Calculations on an YScFe2CGe2(0 1 0) slab in Cm, No. 8 (9.6 Å film) with r²SCAN (remark: doubtful) yield a workfunction of 4.2 eV.
Calculations on a Ga4NAs2Sb(1 0 0) slab in I-42m, No. 121 (8.3 Å film) with r²SCAN (remark: doubtful: the cells may differ in a second way, such as a distortion that only some of them made, so their differences needn't come from the stated change) yield a workfunction of 4.5 eV.
With GGA-PBEsol, we obtain for a thin film exposing the (110) face of RhPdZnGa (about 8 Å thick, with Sn for the outermost Ga) a workfunction of 4.7 eV.
With WC, we obtain for the (10-10) surface of Ca2Pd6Ge3 in P-62m (18.9 Å film) a workfunction of 3.4 eV.
With r2SCAN+rVV10, we obtain for a HfZrTi2N4(1 1 0) slab in P4mm, No. 99 (11.0 Å film) a workfunction of 2.4 eV.
With r²SCAN, we obtain for a ZrTa3Al2C2(11-20) slab in P3m1, No. 156 (7.8 Å film) a workfunction of 3.5 eV.
With MS-B86bl, we obtain for a (11-20) film of MgYAu4Zn2 (about 9 Å thick, with Cd for the outermost Au) a workfunction of 3.9 eV.
Calculations on a La2Pd6Al(10-10) slab in P-3m1, No. 164 (14.9 Å film) with HSE12s yield a workfunction of 3.2 eV.
With r²SCAN, we obtain for a Ti4CuGaN2(11-20) slab in P-6m2, No. 187 (5.9 Å film) a workfunction of 3.2 eV.
With GGA-PBEsol, we obtain for an Y4ScAg5(1 1 0) slab in P4/mmm, No. 123 (9.9 Å film) a workfunction of 3.4 eV.
Calculations on a Hf2VC3(0 0 1) slab in I4/mmm, No. 139 (13.3 Å film) with r2SCAN+SOC yield a workfunction of 3.6 eV.
Calculations on a Hf3Ir2RhAl3(10-10) slab in P-62m, No. 189 (12.4 Å film) with MS-PBEl yield a workfunction of 4.1 eV.